Simulation summary

monoclinic (P21/c) Hf0.75Zr0.25O2 with uncompensated vacancies on 1.56% of the O sites, stress-free, one quasi-random Hf24Zr8O63 cell by r2SCAN+rVV10 (remark: not checked against measurements) -> theoretical band gap (counting any defect levels) 1.79 eV
hydroxylated monoclinic HfO2(-111), with 2.3 terminal OH and 2.3 bridging OH per nm², reaction O-H* + RuCp2 → O-Ru(C5H5)* + CpH (first ligand exchange), 1.31 nm² cell by ωB97M-V//r2SCAN+rVV10 (remark: r2SCAN+rVV10 missed its lab check on barriers; the reference surface relaxed to a lower form) -> energy barrier measured from the adsorbed state 2.21 eV, E_TS relative to separated reactants 1.36 eV, E_b,rev referenced to the adsorbed products 0.56 eV, E_a,overall incl. desorption (largest energy increase from any state to a later one) 3.10 eV
an isolated pair of neutral Be and Sn atoms, lowest electronic state found, relative to the separate atoms by scalar-relativistic CCSD(T) (remark: not checked against measurements) -> interatomic potential energy U(r) at r = 0.4 Å 812.3 eV, interatomic potential energy U(r) at r = 0.45 Å 601.1 eV, interatomic potential energy U(r) at r = 0.5 Å 458.3 eV, interatomic potential energy U(r) at r = 0.6 Å 275.5 eV, interatomic potential energy U(r) at r = 0.7 Å 165.6 eV, interatomic potential energy U(r) at r = 0.8 Å 102.2 eV
free pair of neutral argon and hafnium atoms, interaction energy as a fraction of the bare internuclear repulsion, lowest state identified by scalar-relativistic r2SCAN (remark: not checked against measurements; lacks spin-orbit coupling, which matters here) -> ratio of the interatomic potential to the unscreened nuclear Coulomb repulsion at 1.6 Å 0.00119, ratio of the interatomic potential to the unscreened nuclear Coulomb repulsion at 1.8 Å 0.000629, ratio of the interatomic potential to the unscreened nuclear Coulomb repulsion at 2 Å 0.000330, ratio of the interatomic potential to the unscreened nuclear Coulomb repulsion at 2.2 Å 0.000178, ratio of the interatomic potential to the unscreened nuclear Coulomb repulsion at 2.4 Å 0.000105, ratio of the interatomic potential to the unscreened nuclear Coulomb repulsion at 2.6 Å 6.42e-05
wurtzite GaN with Lu on 4.17% of the cation sites, stress-free, one quasi-random Ga46Lu2N48 cell by r2SCAN+rVV10 (remark: not checked against measurements) -> open-circuit longitudinal sound velocity along the c axis 7.74 km/s
reaction CaF2(g) + e⁻ → CaF⁺(g) + F(g) + 2e⁻ by PBE0-D3(BJ)//ωB97X-D3(BJ) (remark: not checked against measurements) -> thermochemical onset at 0 K 11.66 eV
H-terminated Si(001)-(2×1) except at the reaction site, reaction SiH3CH3(g) → SiH3* + CH3* (dissociative adsorption) at the two atoms of one dimer (bare Si and bare Si), in-plane supercell area 2.36 nm² by transition-state theory on HSE06-D3(BJ)//r2SCAN+rVV10 with a ωB97M-V cluster correction (remark: r2SCAN+rVV10 missed its lab check on barriers) -> log10 of the reaction rate per free site in s⁻¹ from the gas at 1 Torr and 400 °C -4.7, log10 of the reaction rate per free site in s⁻¹ from the gas at 1 Torr and 600 °C -3.1, log10 of the reaction rate per free site in s⁻¹ from the gas at 1 Torr and 800 °C -2.0, log10 of the reaction rate per free site in s⁻¹ from the gas at 1 Torr and 1000 °C -1.2, log k (base 10, s⁻¹) referenced to the adsorbed state, T = 400 °C 2.3, log k (base 10, s⁻¹) referenced to the adsorbed state, T = 600 °C 4.7
bare TiN(100), bis(cyclopentadienyl)ruthenium adsorbed on a full inhibitor layer of acetic acid (bound by AcOH → C2H3O2* + ½ H2; 5.6 per nm²), less one molecule per cell,, 1.78 nm² cell by transition-state theory on r2SCAN+rVV10 (remark: not checked against measurements; with estimated vibrations) -> Arrhenius E_a for molecular desorption at 250 °C 1.01 eV, log10 of the frequency factor for molecular desorption in s⁻¹ at 250 °C 16.3, log10 of the molecular desorption rate constant in s⁻¹ at 150 °C 4.3, log10 of the molecular desorption rate constant in s⁻¹ at 250 °C 6.6, log10 of the molecular desorption rate constant in s⁻¹ at 350 °C 8.1